B3LYP-D4/C-PCM run on third transition state in the aqueous cleavage of the Si-N bond of SiF3-NHSiH3 (a cluster model of silicon nitride) by HF with acetic acid, 3 further explicit waters, etchant at 1 mol/L, its parts already together, associative path; at this point: Si-O forms finished: Si–N_LG distance (LG: leaving group) = 1.919 Å, modulus of the imaginary frequency ωi = 37 cm⁻¹, length of the forming Si–O bond = 3.350 Å, bond angle between the attacking and departing groups = 83 °
B3LYP-D4/C-PCM run on fourth transition state in the aqueous cleavage of the Si-N bond of Si(NH2)3-NH2 (a cluster model of silicon nitride) by water (helped by H2PO4⁻), 3 further explicit waters, etchant at 1 mol/L, associative path; at this point: H transfer finished: Si–N_LG distance (LG: leaving group) = 1.798 Å, modulus of the imaginary frequency ωi = 774 cm⁻¹
B3LYP-D4/C-PCM run on intermediate in the aqueous cleavage of the Si-N bond of Si(NH2)3-N(CH3)2 (a cluster model of SiCN) by water, 3 further explicit waters, in pure water, associative path; at this point: adduct finished: Si–N_LG distance (LG: leaving group) = 2.196 Å, interatomic distance between Si and O in the new bond = 1.750 Å, angle subtended at the central atom by the added group and the leaving group = 176 °
B3LYP-D4/C-PCM run on third transition state in the aqueous cleavage of the Si-N bond of Si(NH2)3-N(SiH3)2 (a cluster model of silicon nitride) by HF with HCl, 3 further explicit waters, etchant at 1 mol/L, its parts already together, associative path; at this point: H transfer finished: Si–N_LG distance (LG: leaving group) = 1.740 Å, modulus of the imaginary frequency ωi = 337 cm⁻¹
B3LYP-D4/C-PCM run on silicon nitride cluster model Si(NH₂)F₂-NH₂ at the first transition state of its H₃PO₄-facilitated Si–N hydrolysis in water, 3 further explicit waters, etchant at 1 mol/L, associative path; at this point: Si-O forms and H transfer finished: Si–N_LG distance (LG: leaving group) = 1.756 Å, modulus of the imaginary frequency ωi = 840 cm⁻¹
B3LYP-D4/C-PCM run on the fourth transition state in the aqueous cleavage of the Si-N bond of Si(NH2)2F-NHSiH3 (a cluster model of silicon nitride) by HF with acetic acid, 3 further explicit waters, etchant at 1 mol/L, its parts already together, associative path; at this point: H transfer finished: Si–N_LG distance (LG: leaving group) = 1.782 Å, modulus of the imaginary frequency ωi = 689 cm⁻¹
B3LYP-D4/C-PCM run on second transition state in the aqueous cleavage of the Si-N bond of Si(NH2)2F-NHSiH3 (a cluster model of silicon nitride) by water, no further explicit waters, etchant at 1 mol/L, associative path; at this point: H transfer finished: Si–N_LG distance (LG: leaving group) = 1.975 Å, modulus of the imaginary frequency ωi = 1514 cm⁻¹
B3LYP-D4/C-PCM run on TS2 (aqueous Si–N cleavage by HF₂⁻, Si(NH₂)₃-NHBH₂ cluster model of SiBN), 3 further explicit waters, etchant at 1 mol/L, associative path; at this point: H transfer finished: Si–N_LG distance (LG: leaving group) = 1.861 Å, modulus of the imaginary frequency ωi = 410 cm⁻¹
B3LYP-D4/C-PCM run on second transition state in the aqueous cleavage of the Si-N bond of Si(OSi(OH)3)(OH)2-NHSiH3 (a cluster model of nitride with silica on it) by acid hydrolysis with H3O⁺, 3 further explicit waters, etchant at 1 mol/L, associative path; at this point: H transfer finished: Si–N_LG distance (LG: leaving group) = 1.970 Å, modulus of the imaginary frequency ωi = 538 cm⁻¹
B3LYP-D4/C-PCM run on fifth transition state in the aqueous cleavage of the Si-N bond of Si(NH2)3-NHSiH3 (a cluster model of silicon nitride) by water (helped by ethylenediamine), 3 further explicit waters, etchant at 1 mol/L, associative path; at this point: H transfer finished: Si–N_LG distance (LG: leaving group) = 1.975 Å, modulus of the imaginary frequency ωi = 519 cm⁻¹
B3LYP-D4/C-PCM run on the third transition state in the aqueous cleavage of the Si-N bond of SiF3-N(SiH3)2 (a cluster model of silicon nitride) by HF with H3O⁺, 3 further explicit waters, etchant at 1 mol/L, its parts already together, associative path; at this point: Si-N breaks finished: Si–N_LG distance (LG: leaving group) = 2.689 Å, modulus of the imaginary frequency ωi = 110 cm⁻¹
B3LYP-D4/C-PCM run on TS3 for H₃PO₄-assisted Si–N hydrolysis of Si(NH₂)(OH)₂-N(SiH₃)₂ (Si3N4 cluster model) in water, 3 further explicit waters, etchant at 1 mol/L, associative path; at this point: H transfer finished: Si–N_LG distance (LG: leaving group) = 1.884 Å, modulus of the imaginary frequency ωi = 721 cm⁻¹
B3LYP-D4/C-PCM run on first transition state of the Si-N bond-breaking wet-etch reaction of Si(NH₂)₂(OH)-NHSiH₃ (SiN_x cluster model) with aqueous NH₂O⁻, 3 further explicit waters, etchant at 1 mol/L, associative path; at this point: Si-O forms finished: Si–N_LG distance (LG: leaving group) = 1.731 Å, modulus of the imaginary frequency ωi = 134 cm⁻¹, length of the forming Si–O bond = 2.394 Å, bond angle between the attacking and departing groups = 79 °
B3LYP-D4/C-PCM run on second transition state in the aqueous cleavage of the Si-N bond of Si(NHSiH3)2F-NHSiH3 (a cluster model of silicon nitride) by OH⁻ with N(CH3)4⁺, 3 further explicit waters, etchant at 1 mol/L, its parts already together, associative path; at this point: H transfer finished: Si–N_LG distance (LG: leaving group) = 1.919 Å, modulus of the imaginary frequency ωi = 943 cm⁻¹
B3LYP-D4/C-PCM run on the first transition state in the aqueous cleavage of the Si-N bond of Si(CH2SiH3)(OH)2-NHSiH3 (a cluster model of SiCN) by water (helped by H3PO4), 3 further explicit waters, etchant at 1 mol/L, associative path; at this point: Si-O forms finished: Si–N_LG distance (LG: leaving group) = 1.914 Å, modulus of the imaginary frequency ωi = 76 cm⁻¹, length of the forming Si–O bond = 2.385 Å, bond angle between the attacking and departing groups = 177 °
B3LYP-D4/C-PCM run on the second intermediate in the aqueous cleavage of the Si-N bond of Si(NHSiH3)(NH2)2-NHSiH3 (a cluster model of silicon nitride) by acid hydrolysis with H3O⁺, 3 further explicit waters, etchant at 1 mol/L, associative path; at this point: adduct finished: Si–N_LG distance (LG: leaving group) = 1.759 Å, interatomic distance between Si and O in the new bond = 1.649 Å, angle subtended at the central atom by the added group and the leaving group = 118 °